[B3LYP-D4/C-PCM] the third intermediate in the aqueous cleavage of the Ge-N bond of GeF3-NHGe(OH)3 (a cluster model of the oxidised surface of a nitride of Ge) by HF, 3 further explicit waters, etchant at 1 mol/L, associative path; at this point: adduct: Ge–N distance to the leaving group = 2.055 Å, interatomic distance between Ge and O in the new bond = 1.778 Å, ∠(new bond, bond to LG) = 95 degrees